Q: What does transition-state theory on RPBE//r2SCAN+rVV10 give for the reaction SiH2* → Si* + H2(g) (elimination from an adsorbed fragment; the group's H leaves with one of its own H atoms) bridging the two atoms of one dimer (Si and Si) on otherwise clean Si(001)-2×1 (2.36 nm² cell) (remark: not checked against measurements; a higher saddle may lie on the way)?
A: The log10 of the rate constant of crossing the barrier in s⁻¹ (400 °C) is 3.1, the log10 of the rate constant of crossing the barrier in s⁻¹ (600 °C) is 5.8, the log10 of the rate constant of crossing the barrier in s⁻¹ (800 °C) is 7.5 and the log10 of the rate constant of crossing the barrier in s⁻¹ (1000 °C) is 8.6.

Q: What does transition-state theory on ωB97M-V//r2SCAN+rVV10 give for the reaction CH3* + H* → CH4(g) (recombinative desorption) at the two atoms of one dimer (Si-CH3 and Ge-H) on otherwise H-passivated Si(001)-2×1 surface (2.36 nm² cell) (remark: r2SCAN+rVV10 missed its lab check on barriers; a higher saddle may lie on the way; other bonds change too; the surface rearranged as it relaxed)?
A: The log10 of the rate constant of crossing the barrier in s⁻¹ (400 °C) is -7.6, the log10 of the rate constant of crossing the barrier in s⁻¹ (600 °C) is -2.7, the log10 of the rate constant of crossing the barrier in s⁻¹ (800 °C) is 0.3 and the log10 of the rate constant of crossing the barrier in s⁻¹ (1000 °C) is 2.4.

Q: What does transition-state theory on rev-vdW-DF2//r2SCAN+rVV10 give for the reaction Zn-O-H* + Hf(NMe2)4 → Zn-O-Hf(NMe2)3* + HNMe2 (next cycle's ligand exchange; following O-H* + ZnMe2 → O-ZnMe* + CH4 and then O-ZnMe* + H2O → O-Zn(OH)* + CH4; the grafted Zn is bonded to one O and one OH of the surface) on α-cristobalite SiO₂(101) with 4.9 Q3 silanols (single Si-OH) per nm² (1.63 nm² cell) (remark: r2SCAN+rVV10 missed its lab check on barriers; a barrierless path may exist; a lower path may exist; the products lie above the transition state)?
A: The log10 of the rate constant of crossing the barrier in s⁻¹ (from the adsorbed state, 100 °C) is 8.8, the log10 of the rate constant of crossing the barrier in s⁻¹ (from the adsorbed state, 200 °C) is 9.7, the log10 of the rate constant of crossing the barrier in s⁻¹ (from the adsorbed state, 300 °C) is 10.3 and the log10 of the rate constant of crossing the barrier in s⁻¹ (from the adsorbed state, 400 °C) is 10.7.